1. dolomite-type Mg<sub>0.5</sub>Cd<sub>0.5</sub>CO<sub>3</sub> in R-3: HSE06 energy of formation -1.77 eV per atom